Relaxed structures from a DFT study of the gas-phase abstraction Ir(Me-amd)(CO)2 + H → Ir(CH3NC(CH3)NCH2)(CO)2 + H2; Me-amd: N,N'-dimethylacetamidinate

They can include metastable forms and fragments. Learned potentials proposed many of the starting structures.

The reactants' complex (6 C, 10 H, 1 Ir, 2 N and 2 O atoms, doublet), relaxed in ωB97X-D3(BJ):
21
pbc="F F F"
Ir -0.529 0.548 -1.48
C -2.023 -1.178 0.866
H -3.014 -0.86 0.511
H -2.054 -1.19 1.968
H -1.854 -2.211 0.513
N -1.023 -0.267 0.368
C 0.178 -0.054 0.892
C 0.69 -0.601 2.189
H 1.338 0.13 2.691
H 1.284 -1.511 2.003
H -0.135 -0.862 2.865
N 0.881 0.687 0.04
C 2.297 0.941 0.124
H 2.54 1.848 -0.449
H 2.619 1.109 1.165
H 2.893 0.109 -0.292
C -2.137 0.355 -2.443
O -3.121 0.172 -3.001
C 0.269 1.557 -2.855
O 0.817 2.14 -3.676
H 0.085 -0.863 -2.003
